## tetragonal NaLaW2O8 (space group I-4, tetragonal), +1% uniaxial deformation along [001]
PBE results
strain energy per atom: 0.171 meV/atom
axial stress under uniaxial loading (tensile positive): 0.748 GPa